Calculated properties

## BaGa2SeSTe2 in Ama2
hybrid DFT (HSE06) results
remark: doubtful: it includes the strain energy of another functional's geometry
ΔE_mix vs. Cccm BaGa₂Se₂Te₂ and Cccm BaGa₂S₂Te₂: 0.974 meV/atom